Simulation summary

Ba<sub>2</sub>Hf<sub>2</sub>N<sub>3</sub>H<sub>3</sub> in P-4m2, constrained to the Ba<sub>2</sub>Hf<sub>2</sub>N<sub>3</sub>F<sub>3</sub> lattice | HSE06@PBE | computed band gap E<sub>g</sub> 2.5 eV
SiSeCl2 in C2/m | DFT (PBE) | computed band gap E<sub>g</sub> 0.0 eV
Sn<sub>5</sub>S<sub>4</sub>Se in Immm, under biaxial strain of -2% in the (001) plane | PET-MAD-S 1.6 (machine-learned potential) | mean atomic volume 25 Å^3/atom
Ge<sub>2</sub>Sn in I4/mmm | GFN1-xTB (tight binding) | mean atomic volume 18 Å^3/atom
AlVTe<sub>4</sub> in I-4 | PET-OMat-S (machine-learned potential) | mean atomic volume 34 Å^3/atom
CoAgNi<sub>2</sub>Ge<sub>4</sub> in Pm | DFT (PBEsol) | Ag-site bond length averaged over the 10 nearest neighbours 2.697 Å
Zn<sub>2</sub>SeTe in R-3m | DFT (PBE) | density of electronic states g(E) within roughly 0.2 eV on either side of the Fermi level 0.336 states/eV per atom | mean magnitude of the group velocity on the Fermi surface 5.746 10⁵ m/s
Ba4ZrSn3O12 in Im-3m | rigid-ion Morse (force field) | mean atomic volume 14 Å^3/atom
stannite copper cobalt tin selenide, under biaxial strain of -1.2% in the (110) plane | DFT (PBEsol) | net magnetization 0.3 μ_B/atom
In<sub>2</sub>Ga<sub>2</sub>N<sub>3</sub>As in Pmm2 | DFT (PBEsol) | length of lattice vector a 3.559 Å | lattice constant b 7.069 Å | lattice parameter c 5.017 Å | crystal density 6.393 g/cc | mean NN distance 2.110 Å | distance from nitrogen to the closest atom in its first coordination shell 2.032 Å
MgZnO<sub>2</sub> in P3m1, P3m1 ordering, 38% unlike pairs | DFT (PBEsol) | energy difference ΔE with respect to the P3m1 arrangement having 25% dissimilar-atom pairs -2.197 meV per atom
SnSi<sub>3</sub>O<sub>8</sub> in C2, +1.5% uniaxial deformation along [010] | DFT (PBEsol) | length of lattice vector a 7.214 Å | lattice constant b 7.283 Å | lattice parameter c 7.236 Å | crystal density 2.891 g/cc | mean NN distance 1.651 Å | distance from oxygen to the closest atom in its first coordination shell 1.618 Å
V<sub>6</sub>AuSi in Pm-3 | DFT-LDA (remark: doubtful: it includes the strain energy of another functional's geometry) | formation enthalpy -0.3 eV atom⁻¹
GeSi<sub>6</sub>C in Pm | DFT (PBEsol) | formation enthalpy 0.2 eV atom⁻¹
NiCu in R-3m, constrained to the IrCu lattice | DFT (PBE) | net magnetization 0.1 μ_B/atom
LuTaPtZn in P4mm | DFT (PBEsol) | density of electronic states g(E) within roughly 0.2 eV on either side of the Fermi level 0.680 states/eV per atom | mean magnitude of the group velocity on the Fermi surface 3.776 10⁵ m/s